According to hybrid DFT (HSE06), Ta2Te9 [P-1] has a calculated lowest direct bandgap of 0.92 eV.
According to a fit to the RPA's screening (on r2SCAN's bands), AgCuZnSiTe4 [I-4] has an inverse screening length μ of 1.18 Å⁻¹.